Calculated properties

4H-silicon carbide, point defect Ag$_\text{Si}$, Wyckoff 2b site, 4-fold coordinated by C, mean neighbour distance 1.89 Å by DD-RSH-CAM (remark: less sure for a partly filled d or f shell) -> (-2/-3) triple acceptor level above the valence band 2.64 eV, (-2/-3) triple acceptor level below the conduction band 0.70 eV
amorphous In-Zn oxide (In:Zn = 1:3), O atom (bonded to 4 Zn; 2.65 Å from the defect) at interstitial H (charge -1; as a hydroxyl; nearest metals Zn at 2.2 Å, In at 2.4 Å, Zn at 2.5 Å, In at 2.6 Å and Zn at 2.6 Å) by r2SCAN (remark: not checked against measurements; a learned potential made the glass; it may ionize in a larger cell; metals trap two of the electrons, and in HSE06 such forms are almost never as stable as charge +1; includes a lasting rearrangement of the glass; without the cell's charged background, about 0.2 eV higher per unit of positive charge; with the core hole its sign may differ) -> ΔE$_{B}$(O 1s, initial state) with respect to the pristine-film O average 0.10 eV, initial-state chemical shift of the O 1s XPS binding energy from the same atom's defect-free value 0.36 eV
gas-phase dissociation ZrCl4(NHMe2)⁺ (in loosely held pieces) → ZrCl3(NHMe2)⁺ + Cl by ωB97M-V//ωB97X-D3(BJ) (remark: not checked against measurements) -> ΔE$_{diss}$(0 K) 1.76 eV
molybdenum (Im$\bar{3}$m), interstitial oxygen atom at a ⟨100⟩-type edge dislocation, dislocation with b = ⟨100⟩ lying along ⟨011⟩ in the (011) slip plane, defect–image distance 8.9 Å along the line by RPBE on PBEsol geometries (remark: the same calculation in r2SCAN missed its lab check in other metals) -> binding energy to the dislocation (positive = attractive) 3.18 eV
amorphous In-Ga oxide (In:Ga = 2:1), In atom (bonded to 6 O at 2.05 to 2.60 Å), defect-free, quenched sample 2 by r2SCAN (remark: such values missed their lab check, which had only other elements; a learned potential made the glass) -> ¹¹⁵In quadrupolar coupling constant C_Q -352 MHz, η (EFG) 0.69
hafnium dioxide (P2$_{1}$/c), baddeleyite phase, a < b < c, β = 100°, equibiaxial tensile strain in the (010) plane, relaxed along the plane normal by r2SCAN (remark: past the first instability in r2SCAN) -> mean in-plane true stress σ$_{∥}$ (biaxial ε = 5%) 14.2 GPa, mean in-plane true stress σ$_{∥}$ (biaxial ε = 6%) 15.0 GPa, mean in-plane true stress σ$_{∥}$ (biaxial ε = 7%) 14.5 GPa, mean in-plane true stress σ$_{∥}$ (biaxial ε = 8%) 13.2 GPa
amorphous SiC:H with a hydrogen content of 42 at.% (simulation cell Si$_{40}$C$_{44}$H$_{60}$), one HCl molecule, at the bottleneck of one simulation cell, in a ring of 10 Si and 10 C, centered 1.63 Å from the nearest atom of the unperturbed glass, shortest contact H–H 1.46 Å by r²SCAN on r²SCAN+rVV10 geometries (remark: not checked against measurements; the glass is a bond-switching model; for the intact gas, which may also react with the glass) -> permeation barrier (highest point on the lowest-barrier path through the glass, relative to the free gas) 2.44 eV, diffusion activation energy E$_{D}$ (maximum along the most favourable pathway through the glass, measured from the most stable site) 2.69 eV
ruthenium metal (P6$_{3}$/mmc), interstitial boron diffusion, along the slowest direction, in the (001) plane by r²SCAN+rVV10 + harmonic transition-state theory on rescaled r²SCAN geometries and vibrations (remark: the same calculation in r2SCAN missed its lab check on diffusivities) -> common logarithm of the diffusion constant in m² s⁻¹ at 100 °C -32.9, common logarithm of the diffusion constant in m² s⁻¹ at 400 °C -20.6, common logarithm of the diffusion constant in m² s⁻¹ at 800 °C -14.9, diffusion E$_{a}$ (local Arrhenius slope, 400 °C) 2.04 eV, base-10 logarithm of the Arrhenius prefactor for diffusion in m²/s at 400 °C -5.4